Simulation summary

crystal	space group	case	functional	remark	theoretical electronic band gap [eV]	measured
strontium ruthenium oxide SrRuO3	I4/mcm, tetragonal	-	r²SCAN	-	0.0	SrRuO3 (Pnma): band gap = 0 eV (a metal, no gap)
cadmium zinc indium oxide CdZnIn4O8	F-43m, cubic	at 20 GPa	HSE06@PBE	-	3.1	-
Ge2BiSbTeSe4	Cm	-	GGA-PBEsol	-	0.0	-
Ga8As5Sb3	Cm, monoclinic	-	HSEsol	doubtful: the step to a band edge, which was taken from another method's bands, may not hold here	0.0	-